Computed values

compound; case; method; remark; result
amorphous HfO₂ capacitor with TiN(001) electrodes; "Hf atom (bonded to 7 O at 2.05 to 2.81 Å and 1 N at 2.82 Å; bonded to the added O; 2.8 Å into the amorphous HfO2 from the electrode's outer plane) at interstitial O (1.7 Å into the amorphous HfO2 from the electrode's outer plane) in a stack"; r²SCAN; "one small model of the interface; the stack has a lower, rebuilt form; includes a wider rearrangement of the stack; atoms move off their sites"; "Hf Bader charge (ground state) 2.72 e; electron accumulation on the atom upon its core ionization, counted over bands within approx. 1 eV of the Fermi level 0.39"
bare Cu(111); "reaction C6H6N* + H2 → aniline + H* at a full inhibitor layer of aniline (bound by aniline → C6H6N* + ½ H2; 5.4 per nm²), 1.48 nm² cell, gas at 10 Pa"; transition-state theory on r2SCAN+rVV10; "this method missed its lab check on layers' densities and losses; a higher saddle may lie on the way"; "log10(k_−1/s⁻¹) for the reverse step at 250 °C 3.7; log10 of the reaction probability at 250 °C -8.4"
bare ruthenium(0001); "RuO4 adsorbed on a full inhibitor layer of butanethiol (bound by BuSH → C4H9S* + ½ H2; 5.7 per nm²), 1.57 nm² surface unit cell"; transition-state theory on optB88-vdW//r2SCAN+rVV10; "not checked against measurements; each molecule is taken to wait as the bound ion; it binds more strongly between the inhibitors; the adsorbed precursor is ionized, so this holds only at about one per cell; with estimated vibrations"; "activation energy for molecular desorption from the Arrhenius equation at 250 °C 1.08 eV; log10 k_des (k_des in s⁻¹) for desorption of the intact molecule at 150 °C 2.5; log10 k_des (k_des in s⁻¹) for desorption of the intact molecule at 250 °C 5.0; log10 k_des (k_des in s⁻¹) for desorption of the intact molecule at 350 °C 6.7"
gaseous ScHCl2; name: dichlorohydridoscandium; ωB97M-V//ωB97X-D3(BJ); not checked against measurements; "vertical ionization potential 10.92 eV; adiabatic ionization potential with rearrangement of the cation 9.12 eV; EA_vert 1.30 eV; EA_ad 1.58 eV; negative-ion vertical detachment energy 1.83 eV"